First-principles data

When rhombohedral Ga8 Ge15 Sr4 (3-2-12) [R3] is calculated with r²SCAN+rVV10 (remark: may be polar), the E_surf is 0.96 J/m2.